Computed values

Q: What does r²SCAN give for calcium aluminum silicide (CaAlSi4) in No. 166?
A: The V/N is 21.2 Å3/atom.

Q: What does HSE give for Nd4Ti3O12 in R-3 (remark: 4f levels left out)?
A: The computed bandgap is 4.57 eV.